Calculated properties

Crystal  Symmetry  System  Method  DOS near E_F (about ±0.2 eV) [states/eV per atom]  Mean magnitude of the group velocity on the Fermi surface [10⁵ m/s]
MgTiPtCu  F-43m  on the lattice of MgTiPtPd  HSE12s  0.630  4.070